Calculations on intermetallic HfRuGa₅ (P4/mmm) with r²SCAN yield a NN Ru–Ga separation of 2.49 Å, a shortest Ga–Ga distance of 2.71 Å and a NN Hf–Ga separation of 2.88 Å.
Calculations on NaBr·H₂O (Pmma) with HSE yield a computed minimum vertical gap between the valence and conduction bands of 5.66 eV and a computed band-gap energy (incl. SOC) of 5.53 eV.
Calculations on rubidium beryllium uranium chloride (RbBe₂UCl₈) (R3̄) with r²SCAN+U yield a splitting between the top valence band and the next same-spin band of 0.00 eV and an energy offset to the valence-band maximum of the other spin channel of 1.86 eV.
With r²SCAN+rVV10, we obtain for Na3Bi3PaSe8 (R-3m) a conduction-band effective mass of 0.37 mₑ.
With r²SCAN+rVV10, we obtain for C9H10ClNO2 (P-1) an elastic stiffness constant C24 of 1.0 GPa, an elastic stiffness constant C25 of 4.0 GPa, an elastic stiffness constant C26 of 7.7 GPa, an elastic stiffness constant C34 of -2.6 GPa, an elastic stiffness constant C35 of 6.3 GPa and an elastic stiffness constant C36 of 3.1 GPa.
With r²SCAN+U+rVV10, we obtain for rubidium lithium molybdenum bromide (RbLi₂MoBr₈) (P1̄) a cell volume per atom of 28.9 Å³/atom.
Calculations on La4RhGa3 (Pmm2) with r²SCAN yield a bulk modulus K of 56 GPa.
With r²SCAN, we obtain for copper manganese protactinium oxide (CuMnPa₂O₈) (P1) a splitting between the top valence band and the next same-spin band of 0.27 eV.
Calculations on NaCu2AuCl8 (P2/m) with r²SCAN+rVV10 yield an absolute value of the spin moment μ_S at the Cu site (SOC included) of 0.56 μ_B.
With r²SCAN, we obtain for intermetallic SrPtIn (Pnma) a main component V_zz of the EFG tensor at Sr of 3.67 ×10²¹ V/m², an asymmetry parameter η of the Sr EFG tensor of 0.10, a magnitude of C_Q(Sr) of 27.1 MHz, a Sr NQR frequency ν_NQR (highest line) of 4.50 MHz, a main component V_zz of the EFG tensor at In of -7.32 ×10²¹ V/m² and an asymmetry parameter η of the In EFG tensor of 0.05.
Calculations on La₂PS (Pmmn) with r²SCAN+rVV10 yield a cell volume per atom of 26.5 Å³/atom.
With r²SCAN+U shifted to the HSE06 gap, we obtain for calcium vanadium oxide (CaVO₂) (R3̄m) an optical absorption edge at 1 μm⁻¹ (direct transitions only) of 3.42 eV, a computed onset–gap separation (E_onset − E_gap) of 0.12 eV, an optical absorption edge at 10 μm⁻¹ (direct transitions only) of 4.10 eV, a direct absorption coefficient at 589 nm of 0.00 per μm and an ideal solar cell efficiency for a 0.5 μm thick absorber with direct absorption only of 1.6 %.